Simulation summary

crystal & space group & system & theory & remark & result \\
\hline
non-crystalline InGaZnO$_{4}$ & - & reaction Zn-O + HF → Zn-F + H-O of one molecule with one Zn-O bond, at one 1.97 Å bond picked as typical, with the attacked Zn bonded to 5 O, and the leaving O to 1 Ga, 1 Zn and 1 In at angles of 99° and 126° to the bond, before the molecule comes & r2SCAN+rVV10 & a learned potential made the glass & Bader charge of the attacked Zn 1.32 e; Bader charge of the leaving O -1.29 e \\
TiN & Fm$\bar{3}$m, no. 225 & stretched along [211], otherwise unconstrained & DFT (r2SCAN) & - & lowest phonon frequency (over a small supercell's wavevectors without the translations, negative if imaginary, at 12.5% tensile strain) -0.72 THz \\